compound; space group; system; theory; remark; result
amorphous oxide with a metal composition of In:Ga:Zn = 3:2:1; -; O atom (neighbours Ga at 1.87 Å (which has 5 O), Zn at 1.93 Å (5 O), In at 2.09 Å (5 O)), pristine, quenched model 6, 1 eV broadening, energies calibrated against the measured ZnO peak; r²SCAN with half a core hole; "not checked against measurements; a learned potential made the glass"; "O K-edge XAS peak cross-section (1st of 3 peaks) 0.94 Mb; oxygen K-edge photoabsorption cross section at peak 2 of 3 1.05 Mb; peak absorption cross section σ_peak at the oxygen K edge (3rd peak out of 3) 0.53 Mb"
bare monoclinic ZrO2(-111); -; "surface Zr atom (bonded to 6 O and H; 0.9 Å below the adsorbate-free surface's top heavy atom) beside intact adsorbed SiH2(NEt2)2, coverage 0.75 per nm²"; PBEsol ΔSCF on r²SCAN+rVV10 geometries; "its lab check passed, but had no case like this; less sure for a transition metal in a compound"; Zr 3d5/2 binding energy shift relative to the substrate peak -0.31 eV
reaction Ni(tmeda)Cl* + AlH3Cl* → NiH(tmeda)Cl* + AlH2Cl* on Al-terminated Ni2Al3(10-11); -; tmeda: tetramethylethylenediamine; harmonic transition-state theory on r²SCAN+rVV10//rev-vdW-DF2; "the same calculation in rev-vdW-DF2 missed its lab check on barriers; the barrier may be far too high, as the path may not begin at the reactant's lowest pose; only an estimate, as no saddle converged"; "log10 k_fwd (s⁻¹ per site, unit coverages) at 200 °C 6.1; log10 k_fwd (s⁻¹ per site, unit coverages) at 300 °C 7.3; log10 k_fwd (s⁻¹ per site, unit coverages) at 400 °C 8.2; log10 of the reverse rate constant in s⁻¹ at 300 °C, per site at unit coverages 7.7"
amorphous Hf2Si2O5N2; -; reaction Hf-O + HBr → Hf-Br + H-O of one molecule with one Hf-O bond, at one 2.01 Å bond picked for a low transition state, with the attacked Hf bonded to 5 O and 1 N, and the leaving O to 1 Si and 2 Hf at angles of 94° and 162° to the bond; r²SCAN+rVV10; "this method missed its lab check on reaction energies; a learned potential made the glass; other bonds change too; the search is unsure in glasses with a metal; the molecule falls apart with no barrier"; "reaction Gibbs energy at 25 °C and 1 bar partial pressure of each gas 0.73 eV; reaction Gibbs energy at 400 °C and 1 bar partial pressure of each gas 1.34 eV; reaction Gibbs energy at 900 °C and 1 bar partial pressure of each gas 2.13 eV"
gaseous Er(bipy)(C8H4F3O3)3 (C8H4F3O3 has SMILES O=C(C=C([O-])C(F)(F)F)c1ccco1); -; from the crystal, s.g. P21/c, 4 f.u./primitive cell, disorder removed (ordered model); rev-vdW-DF2; -; "electric dipole moment 16.20 D; mean Er–O bond distance 2.290 angstrom; mean Er–N bond distance 2.530 angstrom"
the transition state of the gas-phase silylation HfI4 + Si2Cl6 → Hf(SiCl3)I3 + SiCl3I; -; singlet path; ωB97X-D3(BJ); -; "Hf-I distance (breaking bond) 2.93 angstrom; breaking-bond Hf-I MBO 0.52; breaking Si-Si bond distance 2.78 angstrom; Mayer bond order of the scissile Si–Si bond 0.43; r(Hf–Si) for the bond being formed 2.92 angstrom; Mayer bond order of the developing hafnium–silicon bond 0.36"
Al0.5Ga0.5N(0001) with H covering the rest of the surface; -; reaction CH3* + H* → CH4(g) (recombinative desorption) at two neighbouring top atoms (Ga-CH3 and Ga-H), three-quarter H coverage of the outermost atoms, 1.02 nm² cell; r²SCAN+rVV10; "its k-points omit Γ, so the gap may be too wide; one random arrangement of the alloy"; "slab HOMO energy vs. vacuum before reaction -7.53 eV; lowest unoccupied energy level of the starting slab with respect to vacuum -3.95 eV; highest occupied level of the slab relative to the vacuum level after the reaction and removal of any gaseous product -5.71 eV"
YAl3N4; Cm; K incorporated on the Y sublattice (K_Y), ordered phase of the alloy; r2SCAN; this charge state isn't settled; "QTAIM charge of the K atom with the defect in the +4 charge state 0.74 e; QTAIM charge of the K atom with the defect in the +3 charge state 0.74 e; QTAIM charge of the K atom with the defect in the +1 charge state 0.72 e; QTAIM charge of the K atom with the defect in the 0 charge state 0.71 e; QTAIM charge of the K atom with the defect in the -1 charge state 0.69 e; QTAIM charge of the K atom with the defect in the -2 charge state 0.67 e"
cubic ZnS; -; Cr interstitial (Cr_i), in the lowest-energy configuration along its migration path; PBEsol; not checked against measurements; "relaxation volume of the defect with charge +1, electron chemical potential at the VBM 14.9 Å³; relaxation volume ΔV_rel of the +1 charge state, Fermi energy at the conduction band edge 23.7 Å³"
the aqueous cleavage of the Ga-N bond of Ga(OH)2(H2O)-NH2 (a cluster model of GaN) by acid hydrolysis with H3O⁺; -; 3 further explicit waters, etchant at 1 mol/L, hydrolysis; LC-ωPBE-D3(BJ)/SMD//B3LYP-D4; "this method missed its lab check; the metal has fewer neighbors than in many solids, so may react far more easily than its film; the metal may hold too few waters; ωB97M-V's barriers on metals are below measured ones"; "effective activation Gibbs energy at 25 °C (maximum rise above the lowest preceding minimum, reactants included) 57.3 kJ mol⁻¹; log10 of the Eyring rate constant per bond (s⁻¹) at 25 °C and 1 M etchant 2.8"
Ti-substituted Pca2₁ ZrO2, 12.5% of cation sites; -; +2% biaxial strain relative to the polar phase's (111) plane, lowest-energy orientation for this phase, one Zr28Ti4O64 SQS cell; r2SCAN; "not checked against measurements; the polar phase is strongly distorted; the best-oriented polar phase is strongly distorted"; energy relative to the polar orthorhombic Pca2_1 film 0.0 meV per formula unit
bare monoclinic HfO2(001); -; Si atom (bonded to 3 H and N, and to O and Hf of the surface) of intact adsorbed trisilylamine, coverage 0.95 per nm²; HSE06 ΔSCF on r²SCAN+rVV10 geometries; "not checked against measurements; the surface is metastable, as it has a lower form; at best metastable, as a reacted form is lower; a bond of the surface opens"; Si 2p3/2 XPS chemical shift vs. the Si atom bonded to 3 H and N in the free SiH3(NSi2H6) molecule 0.22 eV